DFT results

Calculations on the lanthanum gallium selenide LaGaSe2 [Cm] with r²SCAN+rVV10 yield a F_vib including zero-point energy at 50 K of 23 meV per atom, a F_vib including zero-point energy at 100 K of 18 meV per atom, a F_vib including zero-point energy at 200 K of -5 meV per atom, a F_vib including zero-point energy at 298 K of -41 meV per atom, a F_vib including zero-point energy at 600 K of -192 meV per atom and a F_vib including zero-point energy at 1000 K of -453 meV per atom.

With r²SCAN+rVV10, we obtain for C14H12Co3N2O12 [P-1] a F_vib including zero-point energy at 50 K of 176 meV per atom, a F_vib including zero-point energy at 100 K of 175 meV per atom, a F_vib including zero-point energy at 200 K of 170 meV per atom, a F_vib including zero-point energy at 298 K of 160 meV per atom, a F_vib including zero-point energy at 600 K of 108 meV per atom and a F_vib including zero-point energy at 1000 K of -2 meV per atom.

With r2SCAN meta-GGA, we obtain for K2Ca(CO3)2 [R-3m] a F_vib including zero-point energy at 50 K of 90 meV per atom, a F_vib including zero-point energy at 100 K of 88 meV per atom, a F_vib including zero-point energy at 200 K of 77 meV per atom, a F_vib including zero-point energy at 298 K of 58 meV per atom, a F_vib including zero-point energy at 600 K of -31 meV per atom and a F_vib including zero-point energy at 1000 K of -201 meV per atom.

Calculations on MgInGaTe4 [I-4] with r²SCAN+rVV10 yield a F_vib including zero-point energy at 50 K of 23 meV per atom, a F_vib including zero-point energy at 100 K of 16 meV per atom, a F_vib including zero-point energy at 200 K of -11 meV per atom, a F_vib including zero-point energy at 298 K of -50 meV per atom, a F_vib including zero-point energy at 600 K of -211 meV per atom and a F_vib including zero-point energy at 1000 K of -485 meV per atom.